First-principles data

r2SCAN predicts that Zr diffusion along the coincidence interface of Rh(111) with O-terminated α-quartz SiO2(0001) (matched at 13:4 surface cells, rotated by 13.9°, SiO2 strained by -1.5% and -1.5%) (remark: this method missed its lab check; an idealized interface; metastable, as the host can rebuild around the defect) has an energy of the Zr–vacancy complex on Rh sites above the most stable Zr configuration there of 1.28 eV and an energy of interstitial or interstitialcy Zr above the most favourable Zr configuration there of 0.92 eV.